DFT results

r2SCAN+D3(BJ) gives ScIn2AlN4 (I-4) (remark: doubtful) a hole effective mass m_h* harmonically averaged over directions of 3.761 m0.
PBEsol predicts that monoclinic MnPdTe4 (C2/m, monoclinic) has a min. internuclear distance of 2.611 angstrom.
LDA gives BeHgZnTe3 (Imm2) a hole effective mass m_h* harmonically averaged over directions of 0.141 m0.
PBEsol gives a neutral missing cobalt atom in cubic YHfCo4 (F-43m, cubic) (pure-element reservoirs, 24-atom supercell) a formation enthalpy of 2.05 eV.
r2SCAN gives a sodium substitutional on rubidium (next to 4 Au and 2 Br) in tetragonal Rb3AuBr2 (I4/mmm, tetragonal) (1 in every 15 substituted) a substitutional energy of 0.56 eV.
MACE-MPA-0 (machine-learned potential) gives monoclinic Cs2CdPbO4 (P2/m, monoclinic) a formation energy per atom of -1.22 eV/atom.
r2SCAN gives neutral cadmium on the lead site (site 2 of 3) in triclinic Pb3Cd3S5Se (P1, triclinic) (24-site supercell) an average outward displacement of the defect's nearest neighbors of -0.136 angstrom and a maximum host-atom displacement Δr_max of 0.482 angstrom.
r2SCAN+D3(BJ) predicts that H substituting for O (site 3 of 6) in Ca7CuPt2O12 (C2) (1 in 24) has a total magnetic moment per cell of 1 Bohr magnetons and a largest atomic spin magnetic moment of 0.613 Bohr magnetons.
r2SCAN gives a sulfur substitutional on nitrogen (next to 3 Al and 1 Ga) in monoclinic ordered Ga0.5Al1.5NP (Cm, monoclinic) (1 in every 8 substituted) a substitutional energy of 0.26 eV.
r2SCAN gives Zr3O (R-3c) a DOS within ~0.4 eV of E_F of 0.522 states/eV per atom.
EV93 predicts that monoclinic ordered Mg0.5Cd0.25Zn0.25S (Cm, monoclinic) has a hole effective mass m_h* harmonically averaged over directions of 0.688 m0.
PBEsol predicts that Si substituting for Al (8-fold site) in ScCu4ZnAl2 (P4/mmm) (1 in 8) has a DOS within ~0.4 eV of E_F of 0.384 states/eV per atom.